First-principles data

tantalum antimonide TaSb2 in C2/m, no. 12, (20-1) facet, outermost layer Sb, subsurface Sb and Ta by r2SCAN → mean tensile surface stress (τ11 + τ22)/2 1.6 N/m
Ni2TaAl in Fm-3m, (100) surface, ending in half a plane of Ni over TaAl by r2SCAN → mean tensile surface stress (τ11 + τ22)/2 2.9 N/m